Computed values

Task: estimate the r2SCAN meta-GGA result for Sc3Mg4Al in Immm.
Answer: enthalpy of formation -0.14 eV/atom

Q: What does r2SCAN meta-GGA give for tetragonal BaMn$_2$P$_2$ in I4/mmm, tetragonal?
A: The enthalpy of formation is -1.05 eV/atom.

Task: estimate the r2SCAN meta-GGA result for triclinic GaIr$_7$O$_{48}$Sr$_{24}$ in P-1, triclinic.
Answer: enthalpy of formation -2.29 eV/atom

Task: estimate the r2SCAN meta-GGA result for Y16CuSe15S16 in P1.
Answer: enthalpy of formation -1.95 eV/atom

Task: estimate the r2SCAN meta-GGA result for monoclinic Ge$_2$LiSr$_2$ in C2/m, monoclinic.
Answer: enthalpy of formation -0.61 eV/atom

Q: What does r²SCAN+rVV10 give for Y2Se in Cmcm?
A: The enthalpy of formation is -1.35 eV/atom.

Q: What does DFT (PBEsol) give for monoclinic Mg$_{31}$P$_{32}$Ru$_{32}$Tl in Cm, monoclinic?
A: The enthalpy of formation is -0.64 eV/atom.

Task: estimate the HSE06 hybrid DFT result for monoclinic BaO$_{12}$Sn$_4$Sr$_3$ in Pm, monoclinic.
Answer: enthalpy of formation -2.26 eV/atom